Simulation summary

Calculations on hydroxylated monoclinic HfO$_2$(001) (7.6 bridging OH per nm²) with adsorbed NH$_2$ (0.95 intact molecules per nm²) with r2SCAN+rVV10 (remark: not checked against measurements) yield an adsorption energy E$_{ads}$ (negative = exothermic) of -1.04 eV.

With optB88-vdW//rev-vdW-DF2, we obtain for the reaction SiCl2SiCl3* → SiCl3* + SiCl2* on Si-terminated tetragonal MoSi2(112) precovered with 3.2 CH per nm² (supercell area of 1.24 nm²) (remark: the same calculation in rev-vdW-DF2 missed its lab check on clean surfaces' barriers; the barrier may be too high, as the path starts above the reactants' lowest state; the surface itself rearranges) an activation energy from the adsorbed reactant of 0.95 eV.

Calculations on single Hf atom on freestanding 1T-HfS$_2$ monolayer with one S vacancy in the top S layer with RPBE on r2SCAN+rVV10 geometries (remark: the same calculation in r2SCAN+rVV10 missed its lab check) yield a ΔE$_{TS}$ for atom permeation, referenced to the gas-phase atom of -2.16 eV and an E$_{TS}$ for penetration vs. adatom on the pristine sheet of 2.03 eV.

With transition-state theory on rev-vdW-DF2//r2SCAN+rVV10, we obtain for the reaction HfCp(OMe)3 → C8H13HfO3* + H* (by C-H scission; HfCp(OMe)3 = (cyclopentadienyl)trimethoxohafnium) at a full inhibitor layer of bis(dimethylamino)dimethylsilane (bound by SiMe2(NMe2)2 → SiC4H12N* + C2H6N*; 1.3 per nm²), less one molecule per cell, on clean W(110) (1.48 nm² surface unit cell, gas-phase pressure of 10 Pa) (remark: not checked against measurements; with estimated vibrations) an Arrhenius activation energy referenced to the adsorbed state at 250 °C of 0.08 eV, a log10 of the surface reaction rate constant relative to the adsorbed state, k in s⁻¹, T = 250 °C of 12.4, a base-10 logarithm of the reverse rate coefficient in s⁻¹ at 250 °C of 3.5 and a base-10 logarithm of the reactive sticking coefficient, 250 °C of 0.0.

Calculations on gaseous SnMe3(NEt2) (name: (diethylamido)trimethyltin) with ωB97M-V//ωB97X-D3(BJ) yield an E(cation, optimized) − E(cation, neutral geometry) of -0.57 eV.

Calculations on ZrO$_2$ with the tetragonal P42/nmc structure (epitaxial constraint: polar phase (011), biaxial strain 0%, orientation chosen by lowest energy for this phase) with LDA (remark: not checked against measurements) yield a smallest of the three pseudocubic lattice parameters of 5.021 Å, a b$_{pc}$ (a$_{pc}$ ≤ b$_{pc}$ ≤ c$_{pc}$) of 5.021 Å and a largest of the three pseudocubic cell lengths of 5.213 Å.

With rev-vdW-DF2, we obtain for the sublimation Cu2(C14H25N2O)2(s) → Cu2(C14H25N2O)2(g) (C14H25N2O has SMILES COC(=NC1CCCCC1)[N-]C1CCCCC1) (molecular crystal, space group P21/c, Z = 2 in the primitive cell) (remark: this method missed its lab check on differences between like compounds; probably too high, as the crystal has no thermal expansion or disorder; a very soft mode may overstate the entropy and pressure) a molar entropy of sublimation at T = 298 K and p = 1 bar of 336 J/(mol K).

With rev-vdW-DF2, we obtain for the SiCl$_3$N(CH$_3$)$_2$ adsorbate on a Si/Ti-terminated (131) slab of C54-type TiSi$_2$ (bulk axes a < b < c) (remark: this method missed its lab check) an E$_{ads}$ (negative if bound) of -1.19 eV and an E$_{form}$ relative to CH$_4$, NH$_3$, SiH$_4$, HCl and H$_2$ gases of -2.28 eV.

Calculations on MeCHO adsorbed on α-cristobalite SiO2(101) with 2.4 OSiMe3 and 2.4 OH per nm² (0.61 intact molecules per nm²) with r2SCAN+rVV10 (remark: not checked against measurements; distant slab atoms move, so it may depend on the cell's size; one of several forms of this termination; at best metastable, as a reacted form is lower in r2SCAN+rVV10) yield an adsorption energy E$_{ads}$ (negative = exothermic) of -0.69 eV.

Calculations on the gas-phase reaction IrCp(CO)(N2) → IrCp(N2) + CO with ωB97M-V//PBE0-D3(BJ) (remark: not checked against measurements) yield a bond dissociation enthalpy (BDE) at 298 K of 255.5 kJ mol⁻¹, a G(products) − G(reactants) at 298 K and 1 bar of 207 kJ mol⁻¹, a G(products) − G(reactants) at 500 K and 1 bar of 174 kJ mol⁻¹ and a G(products) − G(reactants) at 700 K and 1 bar of 141 kJ mol⁻¹.

Calculations on Bi on Si's site next to interstitial F in diamond cubic Si [Fd-3m] (charge 0, C3v symmetry) with HSE06 at r2SCAN's lattice yield a bond length r(F–Si) at the defect centre (64-site cell, one-point Brillouin-zone sampling) of 1.718 Å.

Calculations on gaseous GeOI (name: iodooxogermanium) with binary-encounter-Bethe (BEB) theory on Hartree-Fock orbitals with an ωB97M-V threshold (remark: not checked against measurements; its ionization threshold is unsure) yield a total ionisation cross section σ$_{ion}$ for 10 eV electrons of 0.0475 Å², a total ionisation cross section σ$_{ion}$ for 12 eV electrons of 0.836 Å², a total ionisation cross section σ$_{ion}$ for 15 eV electrons of 2.39 Å², a total ionisation cross section σ$_{ion}$ for 20 eV electrons of 4.68 Å², a total ionisation cross section σ$_{ion}$ for 30 eV electrons of 7.42 Å² and a total ionisation cross section σ$_{ion}$ for 50 eV electrons of 9.17 Å².

Calculations on N$_{\mathrm{O}}$ in alpha-aluminum oxide (charge -1, atom: Al with 1 N at 1.82 Å and 5 O at 1.88 to 2.03 Å, 1.8 Å from the defect) with r2SCAN ΔSCF (remark: such values missed their lab check, which had only other elements) yield an Al 2p binding energy shift with respect to the pristine bulk of -1.18 eV, an initial-state contribution to the Al 2p core-level shift relative to the perfect crystal of -1.08 eV and a ΔE$_B$(Al 2p) due to final-state effects (vs. the pristine host) of -0.10 eV.

Calculations on an O atom (of a hydroxyl; neighbours In at 2.08 Å (which has 5 O), In at 2.21 Å (6 O); H at 0.983 Å; 0.98 Å from the defect) at interstitial H (charge -1; as a hydroxyl; nearest metals In at 2.5 Å, In at 2.8 Å, In at 2.8 Å, Ga at 2.8 Å and Zn at 2.9 Å) in amorphous phase of In-Ga-Zn-O with 10:1:1 cation stoichiometry with HSE06 ΔSCF on r2SCAN geometries (remark: a learned potential made the glass; it may ionize in a larger cell; metals trap two of the electrons, and in HSE06 such forms are almost never as stable as charge +1; includes a lasting rearrangement of the glass; without the cell's charged background, about 0.2 eV higher per unit of positive charge) yield an O 1s core-level shift (CLS) from the mean O binding energy in the pristine film of 0.74 eV.

Calculations on Cu(111) with adsorbed CH$_3$C(O)CHC(O)CH$_2$O with r2SCAN+rVV10//rev-vdW-DF2 (remark: the same calculation in rev-vdW-DF2 missed its lab check) yield a ΔE$_f$ (vs. CH$_4$(g), H$_2$O(g), H$_2$(g)) of 6.43 eV.

With B2GP-PLYP-D3(BJ)//ωB97X-D3(BJ), we obtain for gaseous B(allyl)Me2 (name: (allyl)dimethylborane) (remark: not checked against measurements; the ion is at best metastable) an adiabatic electron affinity E$_{ea}$ of -0.76 eV and an anion VDE of 1.29 eV.

With optB88-vdW//rev-vdW-DF2, we obtain for CH$_2$CHCH* + O* → CHCHCH* + OH* on Mo(110) (remark: not checked against measurements) a surface reaction energy ΔE, each adsorbate in its own cell of 0.74 eV.

With PBEsol, we obtain for alpha-ThSi2-type lanthanum disilicide (remark: not checked against measurements) a square of the intraband plasma energy along the a axis of 28.0 eV² and a c-axis Drude plasma energy squared of 29.2 eV².

Calculations on the electron-induced dipolar dissociation of gaseous LuI$_2$ into I⁻ and LuI⁺ with ωB97M-V//ωB97X-D3(BJ) (remark: not checked against measurements) yield a thermodynamic energy threshold E$_{thr}$ at 0 K of 7.10 eV.

Calculations on the reaction MoO$_2$(NH$_2$)$_2$(g) + e⁻ → MoO$_2$(NH$_2$)⁻(g) + NH$_2$(g) with r2SCAN-D4//ωB97X-D3(BJ) (remark: not checked against measurements) yield a thermodynamic energy threshold E$_{thr}$ at 0 K of 2.36 eV.

With r²SCAN, we obtain for the γ-line for a rigid shift of 1/2[1-10] on the (111) plane of zinc sulphide [F-43m, #216] (shuffle-set slip, 10×10²⁰ conduction electrons per cubic centimeter) (remark: not checked against measurements) a γ$_{usf}$ with in-plane atomic positions held fixed and relaxation along the plane normal of 820 mJ/m², a fractional slip displacement at the energy maximum, relaxed only along the plane normal of 0.5 and an ideal shear strength (atoms relaxed only normal to the slip plane) of 7.06 GPa.

Calculations on an H atom (of a hydroxyl; nearest O at 0.992 and 1.70 Å; its O has Ga at 1.86 Å (which has 4 O), In at 2.19 Å (6 O)) at an O vacancy holding two H (charge +2; as one H on metal and a hydroxyl; the missing O was bonded to 1 In and 2 Ga; nearest metals Ga at 1.7 Å, Ga at 2.2 Å, In at 2.4 Å, In at 3.2 Å and Ga at 3.4 Å) in a-In-Ga-O (cation ratio In:Ga = 3:1) with r²SCAN (remark: such values missed their lab check, which had only other elements; a learned potential made the glass; includes a lasting rearrangement of the glass) yield a C_Q(²H) of 0.216 MHz and an asymmetry parameter η of the electric field gradient tensor of 0.05.

Calculations on yttrium-doped wurtzite GaN (33.3% of cation sites) ((0001) thin film, in-plane biaxial strain -3%, one Ga$_{32}$Y$_{16}$N$_{48}$ quasirandom supercell, homogeneous ferroelectric switching along the path through the planar h-BN-like configuration) with r²SCAN yield a P$_s$ = ΔP/2 along the c axis of 121.5 μC/cm².

With PBEsol, we obtain for D019 Ni$_3$Sn (remark: not checked against measurements) a ρλ along the a axis at constant λ of 19.5 ×10⁻¹⁶ Ω m², a ρ₀λ product along c (constant mean free path approximation) of 7.35 ×10⁻¹⁶ Ω m² and a direction-averaged ρ₀λ product (constant mean free path approximation) of 12.6 ×10⁻¹⁶ Ω m².